crystal	system	theory	remark	mean reaction energy, ΔE_rxn, per molecule [eV]	ΔE_rxn for re-adsorbing the most weakly bound molecule [eV]
clean Mo(110) surface	full inhibitor layer of benzenethiol (bound by PhSH → C6H5* + S* + ½ H2), 1.54 nm² supercell, coverage of 2.0 molecules/nm²	r2SCAN+rVV10	this method missed its lab check on layers' densities and losses; the first product reacted further; this form may be reached only by further steps	-5.46	-4.95
clean Cu(111) surface	full inhibitor layer of hexafluoroacetylacetone (enol) (bound by Hhfac → C5HO2F6* + ½ H2), 1.48 nm² supercell, coverage of 2.7 molecules/nm²	RPBE//r2SCAN+rVV10	r2SCAN+rVV10 missed its lab check on layers' densities and losses	1.25	1.78
clean W(110) surface	full inhibitor layer of pyrrole (bound by pyrrole → C4H4N* + ½ H2), 1.48 nm² supercell, coverage of 4.7 molecules/nm²	r2SCAN+rVV10	this method missed its lab check on layers' densities and losses; the full layer is unfavourable at 200 °C and 100 Pa	-1.37	-0.40
OH-terminated a-MoO3 (4.1 OH/nm²) as a model for molybdenum native oxide	full inhibitor layer of 3-hexyne (bound by hexyne + H* → C6H11*), 1.46 nm² supercell, coverage of 2.7 molecules/nm²	rev-vdW-DF2//r2SCAN+rVV10	r2SCAN+rVV10 missed its lab check on layers' densities and losses; one patch of a glass that a learned potential made	-1.65	-1.53
a-SiO2 slab with 4.1 surface OH per nm²	full inhibitor layer of 1,2,4-triazole (bound by triazole + OH* → C2H2N3* + H2O), 1.45 nm² supercell, coverage of 3.4 molecules/nm²	HSE06-D3(BJ)//r2SCAN+rVV10	r2SCAN+rVV10 missed its lab check on layers' densities and losses; one patch of a glass that a learned potential made; the full layer is unfavourable at 200 °C and 100 Pa; the slab has a lower form; this layer may not form	0.44	0.62
amorphous Si3N4, surface groups: 4.3 NH2/nm² + 4.3 NH/nm²	full inhibitor layer of chlorotrimethylsilane (bound by SiMe3Cl + H* → SiC3H9* + HCl), 1.16 nm² supercell, coverage of 2.6 molecules/nm²	HSE06-D3(BJ)//r2SCAN+rVV10	r2SCAN+rVV10 missed its lab check on layers' densities and losses; one patch of a glass that a learned potential made; the full layer is unfavourable at 200 °C and 100 Pa; the slab has a lower form; this layer may not form	0.15	0.43
amorphous HfO2 with 6.7 OH per nm²	full inhibitor layer of ethanethiol (bound by EtSH + OH* → C2H5S* + H2O), 1.19 nm² cell, 3.3 molecules per nm²	r2SCAN+rVV10	this method missed its lab check on layers' densities and losses; one patch of a glass that a learned potential made	0.04	0.23
H-passivated Si(100)-2×1 with each dimer atom bonded to one H	full inhibitor layer of 3-hexyne (bound by hexyne + H* → C6H11*), 1.18 nm² supercell, coverage of 3.4 molecules/nm²	rev-vdW-DF2//r2SCAN+rVV10	r2SCAN+rVV10 missed its lab check on layers' densities and losses; this layer may not form	-2.00	-1.91